Simulation summary

Task: estimate the SevenNet-0+D3(BJ) (machine-learned potential) result for ordered CdS0.5Se0.25Te0.25 [P3m1, no. 156].
Answer: second-order elastic constant C44 9.49 GPa, Poisson's ratio from the Hill-averaged bulk and shear moduli 0.397, polycrystalline longitudinal sound velocity 3.484 km s⁻¹, isotropic aggregate VS 1.441 km s⁻¹ and Debye temperature from elastic wave velocities 159.3 K